Computed values

tetragonal Cs3AgF6 (cesium silver fluoride) [I4/mmm] by r2SCAN meta-GGA -> volume per atom 22.0 Å^3/atom
Ti5SnSb2 [I4/mcm], u: 4.6, double counting: fixed, bands: r2scan, kelvin: 600 by r²SCAN+DMFT at 600 K with U = 4.6 eV and a fixed double counting -> percentage of magnetic-ion-derived states at the poorer edge of the DMFT gap Eg, reported as 0 if Eg is zero or set by a wide band 0.00 %
tetragonal ordered CdTe0.5Se0.5 [P-4m2] by r²SCAN+rVV10 -> magnetization M 0.00 μB per atom
tetragonal CuAlOSe [P4/nmm] by r2SCAN meta-GGA -> magnetization M 0.00 μB per atom